Calculated properties

Boltzmann equation in r2SCAN gives ordered Cd<sub>0.125</sub>Zn<sub>0.875</sub>Se (space group F-43m) a max-to-min anisotropy ratio of the phonon thermal conductivity at room temperature from r²SCAN BTE calculations of 1.00, a lattice thermal conductivity along the least conductive direction at room temperature (BTE, r2SCAN) of 9.18 W/m·K, a mean relative spectral width of the phonon modes at room temperature from Boltzmann transport theory at the r²SCAN level of 1.10 % and a mean κ<sub>lat</sub> at room temperature obtained by solving the phonon Boltzmann equation with r2SCAN force constants of 9.18 W/m·K.